First-principles data

Within r²SCAN+rVV10, tetragonal V-Ga compound VGa3 in I4/mmm is found to have an E_form of -0.22 eV per atom.
Y3IrPd3 in R-3 was studied in r2SCAN meta-GGA, where its E_form equals -0.92 eV per atom.
SrAcAlTiO6 in F-43m was studied in r2SCAN meta-GGA, where its E_form equals -3.54 eV per atom.
Within r2SCAN meta-GGA, SrHgO2 in R-3m is found to have an E_form of -1.85 eV per atom.
Within r2SCAN meta-GGA, rhombohedral indium titanium nitride (In2Ti4N5) in R-3m is found to have an E_form of -1.41 eV per atom.
Experiment gives AuAl (β) a formation enthalpy of -77.4 kJ/mol. Within r2SCAN meta-GGA, AuAl in P212121 is found to have an E_form of -0.38 eV per atom.
tetragonal rubidium copper gold germanide (RbCu5Au4Ge4) in I4/mcm was studied in DFT (PBEsol), where its E_form equals -0.04 eV per atom.
Within r2SCAN meta-GGA, monoclinic TaLi2NaSi4O12 in C2 is found to have an E_form of -2.88 eV per atom.
triclinic copper scandium titanium oxide (CuScTi11O24) in P-1 was studied in r²SCAN+U, where its E_form equals -3.20 eV per atom.
In experiments on ZnSiO3 (phase not stated), the formation enthalpy is -1260 kJ/mol, or -2.612 eV/atom (298 K). Within r2SCAN meta-GGA, ilmenite-type ZnSiO3 in R-3 is found to have an E_form of -2.38 eV per atom.
Hg(NO3)2 in P42/nmc was studied in r²SCAN+D4, where its E_form equals -0.32 eV per atom.
trigonal WBTe3 in P-3m1 was studied in r²SCAN+D4, where its E_form equals 0.00 eV per atom.
Within vdW-DF3-opt2, trigonal lead tantalum sulfide (Pb3Ta2S4) in P-3m1 is found to have an E_form of -0.82 eV per atom.
hexagonal niobium platinum carbide (Nb3PtC2) in P6_3/mmc was studied in DFT (PBEsol), where its E_form equals -0.58 eV per atom.
orthorhombic gadolinium titanium tantalum oxide (GdTiTaO6) in P2_12_12_1 was studied in r2SCAN meta-GGA, where its E_form equals -3.46 eV per atom.
triclinic Mn8Ca7BTe8O48 in P1 was studied in r²SCAN+U, where its E_form equals -1.98 eV per atom.